DFT results

- a-SiO2 with a surface OH coverage of 4.1 per nm², reaction O-H* + MoO2Cl2 → O-MoO2Cl* + HCl at a full inhibitor layer of bis(dimethylamino)dimethylsilane (bound by SiMe2(NMe2)2 + H* → SiC4H12N* + C2H7N; 2.1 per nm²), 1.45 nm² cell, gas at 10 Pa: transition-state theory on HSE06-D3(BJ)//r2SCAN+rVV10 (remark: not checked against measurements; one patch of a glass that a learned potential made; the slab has a lower form; with estimated vibrations) lg(r_net / s⁻¹) per site, competing pathways excluded, T = 250 °C -1.0, lg(r_net / s⁻¹) per site, competing pathways excluded, T = 400 °C -0.9, lg(r_net / s⁻¹) per site, competing pathways excluded, T = 550 °C -0.8
- amorphous Al2O3 with 7.2 OH per nm², reaction O-H* + Mo(PhEt)2 → O-Mo(PhEt)(PhEt·H)* (Mo(PhEt)2 = bis(ethylbenzene)molybdenum) at a full inhibitor layer of ethanol (bound by EtOH + OH* → C2H5O* + H2O; 5.4 per nm²), less one molecule per cell,, 1.11 nm² cell, gas at 10 Pa: transition-state theory on HSE06-D3(BJ)//r2SCAN+rVV10 (remark: not checked against measurements; a spectator ligand has slipped on or left its metal; an unconfirmed saddle; crowded by its periodic images; one patch of a glass that a learned potential made; the product can fall back, so it assumes a further step that takes 1 s; the slab has a lower form; with estimated vibrations) lg(r_net / s⁻¹) per site, competing pathways excluded, T = 150 °C -36.4, lg(r_net / s⁻¹) per site, competing pathways excluded, T = 250 °C -32.6, lg(r_net / s⁻¹) per site, competing pathways excluded, T = 350 °C -29.9
- a-Si3N4 with 4.3 NH2/nm² and 4.3 NH/nm², reaction [C11H19O2]* + HfCp(NMe2)3 → NMe2* + [C11H19O2]Hf(C5H5)(NMe2)2 (HfCp(NMe2)3 = (cyclopentadienyl)tris(dimethylamido)hafnium) at a full inhibitor layer of 2,2,6,6-tetramethyl-3,5-heptanedione (enol) (bound by Hthd + NH2* → C11H19O2* + NH3; 1.7 per nm²), 1.16 nm² cell, gas at 10 Pa: transition-state theory on optB88-vdW//r2SCAN+rVV10 (remark: not checked against measurements; from a constrained structure, not a true saddle; its edge-sharing tetrahedra may be unusually reactive; one patch of a glass that a learned potential made; the final products' energy is unknown; the slab has a lower form; with estimated vibrations) lg(r_net / s⁻¹) per site, competing pathways excluded, T = 150 °C -84.6, lg(r_net / s⁻¹) per site, competing pathways excluded, T = 250 °C -69.2, lg(r_net / s⁻¹) per site, competing pathways excluded, T = 350 °C -58.8
- clean W(110), reaction Hf(NMe2)4 → C8H23HfN4* + H* (by C-H scission; Hf(NMe2)4 = tetrakis(dimethylamido)hafnium) at a full inhibitor layer of benzenethiol (bound by PhSH → C6H5* + S* + ½ H2; 2.0 per nm²), less one molecule per cell,, 1.48 nm² cell, gas at 10 Pa: transition-state theory on optB88-vdW//r2SCAN+rVV10 (remark: not checked against measurements; assumes that the H is carried off; with estimated vibrations) lg(r_net / s⁻¹) per site, competing pathways excluded, T = 150 °C 3.8, lg(r_net / s⁻¹) per site, competing pathways excluded, T = 250 °C 2.0, lg(r_net / s⁻¹) per site, competing pathways excluded, T = 350 °C 0.6